First-principles data

Calculations on a (010)-oriented surface of YGdGe2 [#38] (4.3 Å thick) with DFT (PBEsol) yield a WF of 3.72 eV.
Calculations on a two-dimensional (2D) nanosheet of ZrHf2Se4Te2 [#12] (layer count 2) with r2SCAN+rVV10 yield a WF of 5.07 eV.